Simulation summary

CH3C(CH3)NH(ads) on Mo(110) by detailed balance with unit sticking on optB88-vdW//rev-vdW-DF2 (remark: the same calculation in rev-vdW-DF2 missed its lab check on binding energies) -> log10(k_d/s⁻¹) for desorption at 200 °C -3.7, log10(k_d/s⁻¹) for desorption at 300 °C 0.1, log10(k_d/s⁻¹) for desorption at 400 °C 2.8
5-layer stack of BN in Ab Ca Ac Ca Ac stacking, stacking listed bottom to top, anions in uppercase by HSE06 on r2SCAN+rVV10 geometries (remark: not checked against measurements) -> M-point conduction-band minimum (CBM) measured from the upper-surface vacuum level -1.023 eV, share of the CBM partial charge density in layer 1 from the bottom 6 %, share of the CBM partial charge density in layer 2 from the bottom 22 %, share of the CBM partial charge density in layer 3 from the bottom 37 %, share of the CBM partial charge density in layer 4 from the bottom 28 %, share of the CBM partial charge density in layer 5 from the bottom 8 %
InGaZnO4 in a low-density amorphous state at 4.75 g/cm³, Ga atom (bonded to 4 O at 1.81 to 1.88 Å), melt-quench model no. 5, without defects by r2SCAN with semicore states (remark: such values missed their lab check; a learned potential made the glass) -> ⁷¹Ga quadrupole coupling C_Q (eQV_zz/h) 18.5 MHz
Si(100)-(2×1), with one H on each dimer atom, etch step H2O2(g) → H2O (near the surface, with no covalent bond to it) + O (on the site's own Si and its neighbour Si), with the surface's Si-Si parted (the first reaction of H2O2 near the Si-Si back bond of (*O)(*Si)(*SiH)SiH; O inserted in one of its back bonds), 1.18 nm² cell by HSE06-D3(BJ)//r2SCAN+rVV10 with a ωB97M-V cluster correction (remark: not checked against measurements) -> E_ads of the reactant prior to reaction (more negative = stronger binding) -0.33 eV, product energy with respect to the separated reactants -5.93 eV
otherwise H-terminated 4H-SiC(0001), reaction NH2* → NH2(g) (desorption of a radical) at a surface Si atom, H bonded to a neighbouring Si, A = 0.98 nm² per cell by r2SCAN+rVV10 -> length of the Si-N bond before it breaks 1.71 Å
a-InZnO (In:Zn = 2:1), Zn atom (neighbours O at 1.91, 1.91 and 1.93 Å; H at 1.66 Å; nearest metal In at 2.87 Å; 1.66 Å from the defect) at interstitial H (charge -1; as H on metal; nearest metals Zn at 1.7 Å, In at 2.0 Å, Zn at 2.7 Å, In at 2.8 Å and In at 3.2 Å) by LAK on r2SCAN geometries (remark: such values missed their lab check; a learned potential made the glass; usually not the lowest form at this charge) -> zinc-67 quadrupolar coupling C_Q 16.5 MHz, η (EFG) 0.54
ethanol adsorbed on clean W(110), associative (non-dissociative) adsorption at 0.88 nm⁻² by vdW-DF2 -> d_min(O_ads-W_surf) 2.31 Å
α-cristobalite SiO2(101) with 4.9 single silanols per nm², reaction O-SiMe3* + O3 → O-SiMe2(CH2-OOOH)* (oxidant's insertion; following O-H* + SiMe3(NMe2) → O-SiMe3* + HNMe2; the grafted Si is bonded to one O of the surface), 1.63 nm² cell by transition-state theory on r2SCAN+rVV10 (remark: not checked against measurements; a spin crossing wasn't calculated; one determinant describes ozone poorly) -> log10[k(300 °C)/s⁻¹], starting from the adsorbed state 7.9, log10[k(400 °C)/s⁻¹], starting from the adsorbed state 8.6
bare Cu(111), surface Cu atom (bonded to 9 Cu, and to O of the adsorbate; 0.1 Å above the adsorbate-free surface's top heavy atom; one of 2 alike) beside intact adsorbed Si(nPr)(OMe)3, coverage 0.67 per nm² by r2SCAN ΔSCF on r2SCAN+rVV10 geometries (remark: its lab check passed, but had no case like this) -> BE(Cu 2p3/2) relative to the Fermi edge with single-line experimental calibration 932.47 eV, Cu 2p3/2 binding energy shift relative to the substrate peak -0.33 eV, Cu 2p3/2 CLS in the initial-state approximation, relative to the substrate peak -0.42 eV, final-state (screening) contribution to the Cu 2p3/2 binding energy shift from the substrate line 0.09 eV
AlF2I(a) → AlF2(a) + I(a) on IrAl(110)-Al/Ir by harmonic transition-state theory on RPBE//rev-vdW-DF2 (remark: DFT didn't follow the whole path) -> log₁₀(k_−1/s⁻¹), reverse step, per site with θ = 1 for each reacting adsorbate, T = 300 °C 8.7, log10 of the reactive uptake coefficient per gas-surface collision at T = 300 °C 0.0
180° domain wall on the (21-30) plane in wurtzite Ga0.685Sc0.315N, IDB* model, kink interval 2½ cells, step mechanism: kink motion, random configurations: 1, sites: 216 by r2SCAN on r2SCAN+rVV10 geometries (remark: not checked against measurements) -> γ_DW 245 mJ/m²
ferroelectric orthorhombic HfO2, Hf monovacancy (V_Hf), net magnetization 0 μB (q = -2), 1 μB (q = -3), metastable geometry for q = -3 by DD-r2SCAN (remark: a lower electronic state was found; one charge is never the lowest (negative U); from an extrapolated curve; such values missed their lab check) -> E_rel (q = -3, from the q = -2 geometry) 4.86 eV